Calculated properties

We ran r²SCAN+rVV10 on NaNiMnO4 (space group P-1) and found that its volumetric mass density is 4.33 g/cm^3, its E_compound − E_competing phases is -8 meV/atom and its atomization energy per atom is 4.75 eV/atom.
We ran DFT (r2SCAN) on KNb(CN)3 (space group P-3m1) and found that its atomic volume is 17.6 Å^3/atom.